When the reaction Ru(cymene)(chd·H)* + H2 → Ru(chd·H)(H2)* + cymene on β-Si3N4(0001) with 6.0 OH and 6.0 NH per nm², carrying the product of O-H* + Ru(cymene)(chd) → O-Ru(cymene)(chd·H)* (1.50 nm² supercell, gas pressure 10 Pa) is calculated with transition-state theory on optB88-vdW//r2SCAN+rVV10 (remark: not checked against measurements; a lower path may exist; from a constrained structure, not a true saddle; the slab has a lower form; with estimated vibrations), the log10 k_fwd (k_fwd in s⁻¹, adsorbed reactant) at 250 °C is -1.1.

We ran transition-state theory on rev-vdW-DF2//r2SCAN+rVV10 on the reaction [C4H12NSi]* + Mo(MeCp)(CO)2(NO) → [C4H12NSi]Mo(MeCp)(CO)(NO)* + CO (Mo(MeCp)(CO)2(NO) = dicarbonyl(methylcyclopentadienyl)(nitrosyl)molybdenum) at a full inhibitor layer of bis(dimethylamino)dimethylsilane (bound by SiMe2(NMe2)2 + H* → SiC4H12N* + C2H7N; 2.1 per nm²), less one molecule per cell, on non-crystalline SiO2 with 4.1 surface OH groups per square nanometer (1.45 nm² supercell, gas pressure 10 Pa) (remark: not checked against measurements; an unconfirmed saddle; one patch of a glass that a learned potential made; the reference layer relaxed to a lower form; the slab has a lower form; with estimated vibrations) and found that its log10 k_fwd (k_fwd in s⁻¹, adsorbed reactant) at 250 °C is -9.0.